{"formula": "ordered Cd0.75Zn0.25S0.75Te0.25", "sg": "No. 6", "xc": "DFT-LDA", "compression modulus [GPa]": 62}
{"formula": "ordered Mg0.25Cd0.25Zn0.5Te0.5S0.5", "sg": "No. 8", "xc": "SevenNet-0+D3(BJ) (machine-learned potential)", "compression modulus [GPa]": 53}